Computed values

[PBEsol] Li2O [Fm-3m]: lattice constant a = 4.586 Å, mass density = 2.058 g/cm3, mean distance to the closest neighbouring atom = 1.986 Å, mean interatomic distance between lithium and its 4 nearest neighbouring atoms = 1.986 Å; vs lab value: a = 4.628 Å (antifluorite), density = 2013 kg/m³ (298 K)
[MACE-MPA-0 (machine-learned potential)] Ti3C2Ge MAX phase, In_Ge center, 1 out of 8: energy of substitution = 0.75 eV
[PET-MAD-S 1.6+D3(BJ) (machine-learned potential)] GaAlSe3 [Cm, no. 8]: E_f = -0.76 eV per atom
[PBE] YIrCoSi2 [I-4m2]: lattice constant a = 3.975 Å, lattice constant c = 9.953 Å